We ran r2SCAN meta-GGA on Sn3SiGe2C2 in Cmm2, no. 35 (remark: doubtful: the cell and its end members may not have kept one structure) and found that its alloy formation enthalpy from the P-43m parent compounds Sn3SiGe4 and Sn3SiC4 is 278.7 meV/atom.